First-principles data

* adlayer of atomic Ru on Ru/Si-terminated CsCl-type RuSi(110), slab area 0.97 × 10⁻¹⁴ cm² per cell: RPBE//rev-vdW-DF2 (remark: not checked against measurements) average formation energy per adsorbed species at 1.0 per square nanometre, referred to solid ruthenium 1.63 eV
* adlayer of TiCp on N/Ti-terminated TiN(100), slab area 1.34 × 10⁻¹⁴ cm² per cell: optB88-vdW//rev-vdW-DF2 (remark: not checked against measurements) adsorbate formation energy averaged over the layer, 0.7 nm⁻², with chemical potentials set by Ti(s), CH4(g) and H2(g) 5.05 eV, adsorbate formation energy averaged over the layer, 2.2 nm⁻², with chemical potentials set by Ti(s), CH4(g) and H2(g) 4.18 eV, adsorbate formation energy averaged over the layer, 3.7 nm⁻², with chemical potentials set by Ti(s), CH4(g) and H2(g) 4.35 eV, adsorbate formation energy averaged over the layer, 5.2 nm⁻², with chemical potentials set by Ti(s), CH4(g) and H2(g) 4.96 eV
* atomic Cu adlayer on copper (111), slab area 0.9 × 10⁻¹⁴ cm² per cell: RPBE//rev-vdW-DF2 (remark: not checked against measurements) average formation energy per adsorbed species at 1.1 per square nanometre, referred to solid copper 0.70 eV, average formation energy per adsorbed species at 17.7 per square nanometre, referred to solid copper -0.01 eV, average formation energy per adsorbed species at 21.1 per square nanometre, referred to solid copper 0.20 eV
* Al(CH3)/Ru(10-15), slab area 1.35 × 10⁻¹⁴ cm² per cell: rev-vdW-DF2 (remark: not checked against measurements; at best metastable in rev-vdW-DF2) adsorbate formation energy averaged over the layer, 7.4 nm⁻², with chemical potentials set by Al(s), CH4(g) and H2(g) -1.36 eV, adsorbate formation energy averaged over the layer, 10.3 nm⁻², with chemical potentials set by Al(s), CH4(g) and H2(g) -1.07 eV
* adsorbed layer of N atoms on Al/Ir-terminated IrAl(110), slab area 1.02 × 10⁻¹⁴ cm² per cell: optB88-vdW//rev-vdW-DF2 (remark: not checked against measurements; the surface itself rearranges; at best metastable in rev-vdW-DF2) adlayer formation energy per adsorbate at 13.7/nm², with gas-phase N2 as the reference state 0.54 eV
* atomic C adlayer on Si-terminated hexagonal MoSi2(10-11), slab area 1.07 × 10⁻¹⁴ cm² per cell: RPBE//rev-vdW-DF2 (remark: not checked against measurements; the surface itself rearranges; lies above a mixture of thinner and denser layers in rev-vdW-DF2) mean energy of formation per adsorbate from CH4(g) and H2(g) at 9.4 per nm² 2.58 eV
* an adlayer of atomic W on Si-terminated tetragonal WSi2(112), 1.24 nm² cell: r²SCAN+rVV10//rev-vdW-DF2 (remark: not checked against measurements; lies above a mixture of thinner and denser layers in rev-vdW-DF2) average formation energy per adsorbed species at 4.8 per square nanometre, referred to solid tungsten 1.26 eV
* Cl adlayer on the Ir(111) surface, slab area 1.03 × 10⁻¹⁴ cm² per cell: optB88-vdW//rev-vdW-DF2 adlayer formation energy per adsorbate at 1.0/nm², with gas-phase Cl2 as the reference state -1.75 eV, adlayer formation energy per adsorbate at 1.9/nm², with gas-phase Cl2 as the reference state -1.73 eV, adlayer formation energy per adsorbate at 3.9/nm², with gas-phase Cl2 as the reference state -1.69 eV, adlayer formation energy per adsorbate at 4.8/nm², with gas-phase Cl2 as the reference state -1.67 eV, adlayer formation energy per adsorbate at 6.8/nm², with gas-phase Cl2 as the reference state -1.66 eV, adlayer formation energy per adsorbate at 7.8/nm², with gas-phase Cl2 as the reference state -1.65 eV
* CH3O/Rh(111), slab area 1.01 × 10⁻¹⁴ cm² per cell: r²SCAN+rVV10//rev-vdW-DF2 (remark: the slab's lower magnetic state isn't used) Ē_f per adsorbate (θ = 7.9 nm⁻², zero of energy: CH4(g), H2O(g), H2(g)) 1.02 eV, Ē_f per adsorbate (θ = 8.9 nm⁻², zero of energy: CH4(g), H2O(g), H2(g)) 1.16 eV, Ē_f per adsorbate (θ = 9.9 nm⁻², zero of energy: CH4(g), H2O(g), H2(g)) 1.33 eV
* an adlayer of SiH3 on Si-terminated Mo3Si(110), 1.35 nm² cell: optB88-vdW//rev-vdW-DF2 (remark: not checked against measurements; lies above a mixture of thinner and denser layers in rev-vdW-DF2) mean energy of formation per adsorbate from SiH4(g) and H2(g) at 7.4 per nm² -0.33 eV
* an adlayer of atomic Nb on Si-terminated NbSi2(10-12), 1.53 nm² cell: optB88-vdW//rev-vdW-DF2 (remark: not checked against measurements; the surface itself rearranges; lies above a mixture of thinner and denser layers in rev-vdW-DF2) average formation energy per adsorbed species at 2.6 per square nanometre, referred to solid niobium 0.26 eV
* OH adlayer on the Si-terminated RhSi(011) surface (MnP-type structure, axes b < a < c), slab area 1.58 × 10⁻¹⁴ cm² per cell: optB88-vdW//rev-vdW-DF2 (remark: not checked against measurements; the surface itself rearranges; lies above a mixture of thinner and denser layers in rev-vdW-DF2) mean energy of formation per adsorbate from H2O(g) and H2(g) at 6.3 per nm² -1.10 eV, mean energy of formation per adsorbate from H2O(g) and H2(g) at 7.6 per nm² -0.99 eV, mean energy of formation per adsorbate from H2O(g) and H2(g) at 10.1 per nm² -0.82 eV, mean energy of formation per adsorbate from H2O(g) and H2(g) at 12.6 per nm² -0.71 eV